Calculated properties

crystal, symmetry, method, computed widest gap in the density of states around EF [eV], computed energy of the lowest unoccupied state relative to the highest occupied state [eV]
Cd1 Na1 Sb1, P4/nmm, HSE, 0.783, 0.783